Within DFT (r2SCAN), NbVN₂ [#174] ((0001) plane strained biaxially by +1.5%) is found to have a density of states N(E) averaged over approximately EF ± 0.4 eV of 0.157 states/eV per atom, a ΔE vs. the undeformed cell of 10.10 meV per atom and a ⟨σ∥⟩ (tension positive) of 10.96 GPa.